Si(100)-(2×1), with one OH and one H on each dimer, and every OH on the same side of the row, then modified (OH replaced by F: 3.4 per nm²), recoil ejection of SiF from the surface, kick along the outward normal to the group SiF as a whole, which has 3 Si-Si bonds to the surface and whose Si lies 1.51 Å below the highest atom, 1.18 nm² cell at 0 K, one trajectory after a recoil of 8.666 eV
functional: r2SCAN molecular dynamics
magnetic moment within the SiF's atomic spheres (at 100.3 fs): 0.00 μB
magnetic moment within the SiF's atomic spheres (at 125.8 fs): 0.21 μB
magnetic moment within the SiF's atomic spheres (at 155.8 fs): 0.27 μB